{"compound": "normal spinel Mg2O4Sn", "space_group": "No. 227", "method": "PBEsol+D3(BJ)", "remark": "doubtful: it includes the strain energy of another functional's geometry", "formation energy from the elements [eV per atom]": -2.38}
{"compound": "Cs2WCl6", "system": "(110) film, about 7 Å thick, with F for the outermost Cl", "method": "DFT-PBEsol", "electron work function [eV]": 3.35}
{"compound": "W4MoN5", "space_group": "Amm2", "method": "DFT-PBE", "DOS near E_F (about ±0.4 eV) [states/eV per atom]": 0.523}
{"compound": "NaGdSSe", "space_group": "R3m", "system": "(11-20) surface, 6.1 Å film", "method": "DFT-PBEsol", "ionization potential [eV]": 4.36}